zinc-blende indium arsenide in F-43m, Sn(As), q = -1 by GGA-PBEsol (remark: the host's gap nearly or wholly closes in this functional) → stretching force constant between Sn and In (the 4 nearest In) 6.8 eV/Å²